Simulation summary

Q: What does LDA on r²SCAN+rVV10 geometries give for a vacuum-separated ZrO2 (111) slab containing 5 cation planes and constructed from the non-centrosymmetric orthorhombic structure (space group Pca2_1) (polar axis c, 1×2 cell, with 1 × (OH⁻ added on the positive face and H⁺ added on the negative face) per 92 Å² cell) (remark: not checked against measurements)?
A: The energy of the parent bulk crystal relative to the bulk monoclinic (P21/c) phase is 40.1 meV per cation.